Calculated properties

| crystal | case | theory | remark | result |
|---|---|---|---|---|
| Ga2O3 in the amorphous phase | Ga atom (neighbours O at 1.86, 1.87, 1.95 and 2.17 Å; H at 1.57 Å; nearest metal Ga at 2.85 Å; 1.58 Å from the defect) at interstitial H (charge -1; as H on metal; nearest metals Ga at 1.6 Å, Ga at 2.8 Å, Ga at 2.9 Å, Ga at 3.0 Å and Ga at 3.2 Å) | LAK on r2SCAN geometries | such values missed their lab check; a learned potential made the glass; usually not the lowest form at this charge | ⁷¹Ga NMR quadrupolar coupling parameter C_Q -20.7 MHz; ηQ 0.83 |
| a-In–Ga–Zn–O with cation ratio In:Ga:Zn = 2:2:1 | Ga atom (bonded to 5 O at 1.93 to 1.96 Å), defect-free, melt-quenched sample 8 | LAK on r2SCAN geometries | such values missed their lab check; a learned potential made the glass | ⁷¹Ga NMR quadrupolar coupling parameter C_Q 20.8 MHz |
| melt-quenched amorphous InGaZnO4 (quench rate 270 K/ps) | Ga atom (neighbours O at 1.80, 1.81, 1.87 and 1.88 Å; nearest metal Zn at 2.91 Å; 2.34 Å from the defect) at interstitial H (charge +1; as a hydroxyl; nearest metals Ga at 2.3 Å, Ga at 2.7 Å, Zn at 2.7 Å, In at 2.8 Å and Zn at 3.0 Å) | LAK on r2SCAN geometries | such values missed their lab check; a learned potential made the glass | ⁷¹Ga NMR quadrupolar coupling parameter C_Q -10.3 MHz; ηQ 0.52 |
| amorphous In-Ga-O with In:Ga = 1:5 | Ga atom (bonded to 5 O; 3.08 Å from the defect) at interstitial H (charge -1; as a hydroxyl; nearest metals Ga at 2.6 Å, Ga at 2.6 Å, In at 2.8 Å, Ga at 3.1 Å and Ga at 3.1 Å) | HSE06 on r2SCAN geometries | such values missed their lab check; a learned potential made the glass; metals trap two of the electrons, and in HSE06 such forms are almost never as stable as charge +1 | ⁷¹Ga NMR quadrupolar coupling parameter C_Q 17.9 MHz |
| amorphous Ga-Zn-O with Ga:Zn = 2:1 | Ga atom (with a share of the trapped electrons; neighbours O at 1.88, 1.89 and 1.90 Å; nearest metal Ga at 2.42 Å; 3.06 Å from the defect) at an O vacancy holding one H (charge -1; as H on metal; the missing O was bonded to 3 Ga; nearest metals Ga at 1.8 Å, Ga at 2.4 Å, Ga at 2.5 Å, Ga at 2.6 Å and Zn at 3.0 Å) | LAK on r2SCAN geometries | such values missed their lab check; a learned potential made the glass; metals trap two of the electrons, and in HSE06 such forms are almost never as stable as charge +1 | ⁷¹Ga NMR quadrupolar coupling parameter C_Q -13.1 MHz; ηQ 0.45 |
| a-In–Ga–Zn–O with cation ratio In:Ga:Zn = 1:3:2 | Ga atom (bonded to 5 O; 3.19 Å from the defect) at interstitial H (charge -1; as H on metal; nearest metals In at 1.8 Å, Ga at 2.7 Å, Ga at 2.7 Å, Zn at 2.8 Å and Zn at 2.9 Å) | HSE06 on r2SCAN geometries | such values missed their lab check; a learned potential made the glass; usually not the lowest form at this charge | ⁷¹Ga NMR quadrupolar coupling parameter C_Q 15.6 MHz |
| a-In–Ga–Zn–O with cation ratio In:Ga:Zn = 10:1:1 | Ga atom (bonded to 5 O; to 4 O without the defect; 3.88 Å from the defect) at interstitial H (charge -1; as a hydroxyl; nearest metals In at 2.4 Å, In at 2.5 Å, In at 2.5 Å, In at 2.6 Å and In at 3.1 Å) | HSE06 on r2SCAN geometries | such values missed their lab check; a learned potential made the glass; it may ionize in a larger cell; metals trap two of the electrons, and in HSE06 such forms are almost never as stable as charge +1; includes a lasting rearrangement of the glass | ⁷¹Ga NMR quadrupolar coupling parameter C_Q 20.0 MHz |
| amorphous In-Ga-Zn oxide (In:Ga:Zn = 2:1:1) | Ga atom (bonded to 4 O; to 5 O without the defect; 2.18 Å from the defect) at an O vacancy (charge +2; the missing O was bonded to 1 In, 2 Ga and 1 Zn; nearest metals Ga at 2.1 Å, Ga at 2.2 Å, In at 2.7 Å, Ga at 3.0 Å and Zn at 3.1 Å) | r2SCAN meta-GGA | such values missed their lab check; a learned potential made the glass; includes a lasting rearrangement of the glass | ⁷¹Ga NMR quadrupolar coupling parameter C_Q 32.9 MHz; ηQ 0.22 |
| amorphous In-Ga-O with In:Ga = 1:2 | Ga atom (bonded to 4 O; 3.51 Å from the defect) at interstitial H (charge +1; as a hydroxyl; nearest metals Ga at 2.3 Å, In at 2.5 Å, In at 2.5 Å, Ga at 2.7 Å and Ga at 2.9 Å) | LAK on r2SCAN geometries | such values missed their lab check; a learned potential made the glass | ⁷¹Ga NMR quadrupolar coupling parameter C_Q -20.7 MHz |
| a-In–Ga–Zn–O with cation ratio In:Ga:Zn = 2:3:1 | Ga atom (bonded to 5 O at 1.84 to 2.18 Å), defect-free, melt-quenched sample 1 | r2SCAN with semicore states | such values missed their lab check; a learned potential made the glass | ⁷¹Ga NMR quadrupolar coupling parameter C_Q -18.4 MHz |
| amorphous Ga-Zn-O with Ga:Zn = 5:1 | Ga atom (bonded to 4 O; to 5 O without the defect; 2.64 Å from the defect) at an O vacancy holding two H (charge +2; as one H on metal and a hydroxyl; the missing O was bonded to 2 Ga and 2 Zn; nearest metals Ga at 1.8 Å, Zn at 2.2 Å, Ga at 2.3 Å, Zn at 2.5 Å and Ga at 3.2 Å) | LAK on r2SCAN geometries | such values missed their lab check; a learned potential made the glass | ⁷¹Ga NMR quadrupolar coupling parameter C_Q 23.7 MHz |
| amorphous In-Ga-O with In:Ga = 3:1 | Ga atom (bonded to 5 O at 1.87 to 2.02 Å), defect-free, melt-quenched sample 1 | LAK on r2SCAN geometries | such values missed their lab check; a learned potential made the glass | ⁷¹Ga NMR quadrupolar coupling parameter C_Q 16.5 MHz |